First-principles data

crystal  symmetry  case  theory  remark  result  observed
Cu3Si  C2/m  -  r²SCAN  -  density of states within about 0.4 eV of the Fermi energy 0.288 states/eV per atom  -
HoNi2Ge2  I4/mmm  -  MS-B86bl  not the ground state  magnetization M 0.8 μB per atom  -
TaMo3Ru10Co2  I4/mmm  -  BEEF-vdW  doubtful: it includes the strain energy of another functional's geometry  enthalpy of mixing ΔH_mix from the P4/mmm end members Ta2Ru5Co and Mo2Ru5Co -4.152 meV per atom  -
BaMgGa3  I-4m2  -  GGA-PBEsol  -  volume 23 A^3/atom  -
FeVO4  Pnc2  Pb(Fe), 1 out of 4  r²SCAN  not the ground state  a 4.892 Å; unit-cell edge length b 4.541 Å; unit-cell parameter c 5.679 Å; doped-site bond distance d_avg, averaged over the 6 nearest neighbours 2.178 Å; relative change in mean atomic volume 5.061 %  -
In2Te  P-3m1  -  WC  -  density of states within about 0.4 eV of the Fermi energy 0.313 states/eV per atom  -
Sr2Cu4ZnSi3  C222  As substituting for Si (4-fold site), 1 in 9  r²SCAN  -  density of states within about 0.4 eV of the Fermi energy 0.389 states/eV per atom  -
Au2Cu3Al2  C2/m  -  GGA-PBEsol  -  formation energy from the elements -0.2 eV atom⁻¹  -
VNi2Te3  P2_1/m  free-standing 2D crystal, 2-layer  HSE06+D3(BJ)  -  vacuum work function 4.8 eV  -
MnPdO4  P2_1/c  neutral V(O) (next to 2 Mn and 1 Pd), supercell of 36 atoms  LC-ωPBE  doubtful: a reported test of magnetic order or of stability may not show what is said of it  net magnetic moment of the simulation cell (spin only) 0.000 μ_B; largest on-site spin moment 3.555 μ_B  -
Hf3Zr3In  P6_3/m  Pb(In), 1 out of 4  r2SCAN+rVV10  -  density of states within about 0.4 eV of the Fermi energy 0.935 states/eV per atom  -
LaNiGe2(001) surface  Cmcm  6.3 Å thick  r2SCAN+rVV10  -  surface energy per unit area 1.4 J/m^2  -
Ni5As2  Ibam  -  HSE  -  density of states within about 0.4 eV of the Fermi energy 0.375 states/eV per atom  -
ScAg3Al2  P63/mmc  Ta substituting for Sc, 1 in 6  AM05  -  density of states within about 0.4 eV of the Fermi energy 0.446 states/eV per atom  -
ordered Sn0.6Ge0.4S0.4Se1.6  P-3m1  P(S), 1 out of 6  optB86b-vdW  doubtful: it includes the strain energy of another functional's geometry  substitutional energy 1.9 eV  -
Zr5S8  R-3m  Cl(S) (4-fold site), 1 out of 32  SevenNet-0 (machine-learned potential)  -  substitutional energy 0.3 eV  -
NbTi2SnS8  C2  sheet, 2 layers  r2SCAN+D3(BJ)  -  density of states within about 0.2 eV of the Fermi energy 0.343 states/eV per atom  -
Ti4Ni2P3(010) surface  Amm2  10.7 Å thick  r²SCAN  doubtful: the smearing may have much effect on the result  vacuum work function 3.6 eV  -
TiSnS3Se  -  neutral V(Sn) in a sheet, supercell size: 36 atoms, reference: pure elements  PET-OMat-S (machine-learned potential)  -  defect formation energy 2.4 eV  -
PtAgBi2O6  R3  -  HSE  -  density of states within about 0.4 eV of the Fermi energy 0.235 states/eV per atom  -
Sr3NiPtO6  R-3c  neutral Pt(i), supercell size: 44 atoms, reference: pure elements  HSE  doubtful: it includes the strain energy of another functional's geometry  defect formation energy 3.4 eV  -
TiNb2Ge  Cmcm  -  PET-MAD-S 1.6 (machine-learned potential)  -  max. Γ phonon freq. (computed cell) 261.9 cm⁻¹; enthalpy of mixing ΔH_mix from the Cmcm end members Ti3Ge and Nb3Ge 40.98 meV per atom  -
WB2  R-3m  (11-20) surface, 11.7 Å film  r²SCAN  -  mean nearest-neighbor separation 1.906 Å; slab thickness between the outermost nuclei 9.992 Å; minimum nearest-neighbour distance 1.639 Å  -
ordered K1.5Na0.5AuSb  Pm  Cd(Au), 1 out of 8  r²SCAN  -  a 6.243 Å; unit-cell edge length b 6.310 Å; unit-cell parameter c 6.762 Å; doped-site bond distance d_avg, averaged over the 2 nearest neighbours 2.741 Å; relative change in mean atomic volume 0.618 %  -
Ti2FeIn(110) surface  P4/mmm  8.2 Å thick  MS-B86bl  -  density of states within about 0.2 eV of the Fermi energy 0.907 states/eV per atom  -
Y4ZnC2Bi(11-20) surface  P-6m2  9.1 Å thick  r²SCAN  -  mean nearest-neighbor separation 2.444 Å; slab thickness between the outermost nuclei 8.499 Å; minimum nearest-neighbour distance 2.287 Å  -
n = 2 Ruddlesden–Popper Sr3Ti2O7  -  Br(O) (site 2 of 3), 1 out of 14  HSE  -  calculated max. energy gap near EF 3.358 eV; calculated highest occupied to lowest unoccupied eigenvalue gap 0.000 eV  undoped Sr3Ti2O7 (layered perovskite, I4/mmm): band gap = 3.2 eV
Mn2CrCGe  I4/mcm  (100) surface, 7.8 Å film  GGA-PBEsol  -  density of states within about 0.2 eV of the Fermi energy 0.842 states/eV per atom; spin polarisation near the Fermi level 10.06 %; largest on-site spin moment 2.440 μ_B  -
AuCu6Sn5  Pm  neutral Cu vacancy (next to 2 Cu and 6 Sn), 24-atom cell, from the pure elements  GGA-PBEsol  -  defect formation energy 0.5 eV  -
SrPbGeSe4  Ama2  -  GGA-PBEsol  -  volume 28 A^3/atom  -
NaCdAs(001) surface  Pnma  4.0 Å thick  r²SCAN  -  electron affinity (EA) 2.4 eV  -
cubic KTaO3  -  Rh(Ta), 1 out of 8  PBEsol+SOC  -  net magnetic moment of the simulation cell (spin only) 1.931 μ_B; largest on-site spin moment 0.872 μ_B; maximum magnitude of the site-projected orbital moment 0.228 μ_B  -